When TiPtCo<sub>2</sub>Si<sub>2</sub> (No. 115) is calculated with LDA, the theoretical E<sub>g</sub> is 0.00 eV. When CdSn<sub>2</sub>O<sub>2</sub>I<sub>2</sub> (No. 12) is calculated with HSE06, the theoretical E<sub>g</sub> is 2.32 eV.